Simulation summary

Q³ α-cristobalite SiO₂(101) surface (4.9 SiOH nm⁻²), gain peak (mostly the O-H stretch of weakly hydrogen-bonded OH bonded to Hf) in the infrared difference spectrum (after less before, reacting groups only, field normal to the surface, 20 cm-1 line width) of the step O-Hf(C5H5)(NMe2)(OH)* + H2O → O-Hf(C5H5)(OH)2* + HNMe2 (earlier: HfCp(NMe2)3 binds at O-H and loses NMe2 as HNMe2, then H2O replaces the grafted group's NMe2 with OH, releasing HNMe2), lateral cell size 1.6 nm²
functional: r2SCAN+rVV10
remark: not checked against measurements; the product may have lower forms
IR intensity gain per cell, expressed as a single line of equal peak height: 25 km/mol